compound, symmetry, system, functional, bulk resistivity at room temperature [μΩ cm]
Ru6Ge2Si, "P-6, #174", -, DFT (r2SCAN), 146.4
LiAuSn, "P63/mmc, #194", -, DFT (r2SCAN), 21.7
Ta2CB, "P-3m1, #164", -, DFT (r2SCAN), 65.9
YAg2In4, "P4/mmm, #123", fixed ScAg2In4 cell, DFT (r2SCAN), 18.4
CaY2P, "R-3m, #166", -, DFT (PBEsol), 58.6
Sr4SnP, "P4/mmm, #123", -, DFT (PBEsol), 37.8
Zr3Nb3Ir2, "Pmm2, #25", fixed Ti3Nb3Ir2 cell, DFT (PBEsol), 26.7
Ru3Rh, "Pmm2, #25", -, DFT (PBEsol), 8.6